crystal; symmetry; theory; remark; total-energy difference E − E(ordered I4̄) [meV atom⁻¹]
In2GaAlN4; I-42m; GFN1-xTB (tight binding); -; 17.12
ZnIn₂S₄ (zinc indium sulfide); Aem2; LAK; doubtful: it includes the strain energy of another functional's geometry; 12.92
ZnGa₂S₄ (zinc thiogallate); Ama2; DFT-r2SCAN; doubtful: it includes the strain energy of another functional's geometry; 20.09
Ag2GaAlS4; Aem2; DFT-PBE; -; 59.45
ZnIn₂Se₄ (zinc indium selenide); Fmm2; PBE+D3(BJ); -; 3.586